DFT results

Si_3≡C• defect near the interface of SiO₂ on the polar faces of 4H-SiC, 0.8 Å into the 4H-SiC from interface 2, the C face, (000-1), of 4H-SiC against SiO2, total charge 0, reaction: C• + H2S → C-SH + H by r2SCAN + harmonic transition-state theory (remark: one path at one site in one model; the bonds that change differ from those named; only H's modes are counted; no tunnelling; not checked against measurements) → KIE (k_H/k_D) of the forward reaction at 125 °C 5.1, KIE (k_H/k_D) of the forward reaction at 400 °C 2.6
regular O site near the GeO₂/Ge(001) interface, 0.6 Å into the amorphous GeO2 from interface 1, total charge +1, reaction: H in a bond of the channel → H on the interface's O by r2SCAN + harmonic transition-state theory (remark: one path at one site in one model; an end point may not be fully relaxed; more than one step, with one saddle converged; the reactants have a lower arrangement; only H's modes are counted; no tunnelling; not checked against measurements) → KIE (k_H/k_D) of the forward reaction at 125 °C 2.3, KIE (k_H/k_D) of the forward reaction at 400 °C 1.7
Si dangling bond backed by two Si and one Ge near the interface of the HfO₂/SiO₂ stack on Si₀.₅Ge₀.₅(001) strained to Si, 0.5 Å into the Si0.5Ge0.5 from interface 1, the upper (001) face of Si0.5Ge0.5 against SiO2, total charge +1, reaction: Si-H → bare Si + H in a nearby bond by r2SCAN + harmonic transition-state theory (remark: one path at one site in one model; a carrier stays in the bands, so the reacting atoms have another charge; only H's modes are counted; no tunnelling; the same calculation in HSE06 missed its lab check) → KIE (k_H/k_D) of the forward reaction at 125 °C 2.0, KIE (k_H/k_D) of the forward reaction at 400 °C 1.7
O vacancy close to the Si(110)/SiO₂ interface, 0.7 Å into the amorphous SiO2 from interface 1, total charge 0, reaction: Si-Si + H2 → Si-H + H-Si by r2SCAN + harmonic transition-state theory (remark: one path at one site in one model; may include a change elsewhere in the stack; only H's modes are counted; no tunnelling; not checked against measurements) → KIE (k_H/k_D) of the forward reaction at 125 °C 2.3, KIE (k_H/k_D) of the forward reaction at 400 °C 2.1, reverse-rate isotope ratio, H over D, at T = 125 °C 2.4, reverse-rate isotope ratio, H over D, at T = 400 °C 1.9
threefold-coordinated Si atom with one dangling bond and three Si neighbours, near the interface between Al₂O₃ and Si(001), 0.5 Å into the Si from interface 2, the lower (001) face of Si against Al2O3, total charge 0, reaction: Si-H → H in one of that atom's back bonds by r2SCAN + harmonic transition-state theory (remark: one path at one site in one model; only H's modes are counted; no tunnelling; the same calculation in HSE06 missed its lab check) → KIE (k_H/k_D) of the forward reaction at 125 °C 1.6, KIE (k_H/k_D) of the forward reaction at 400 °C 1.5, reverse-rate isotope ratio, H over D, at T = 125 °C 1.4, reverse-rate isotope ratio, H over D, at T = 400 °C 1.4
oxygen vacancy (V_O) in the vicinity of the β-Ga₂O₃(-201)/amorphous SiO₂ interface, 5.1 Å into the amorphous SiO2 from interface 1, total charge 0, reaction: Si-Si + H2 → Si-H + H-Si by r2SCAN + harmonic transition-state theory (remark: one path at one site in one model; the reactants have a lower arrangement; only H's modes are counted; no tunnelling; not checked against measurements) → KIE (k_H/k_D) of the forward reaction at 125 °C 2.0, KIE (k_H/k_D) of the forward reaction at 400 °C 2.0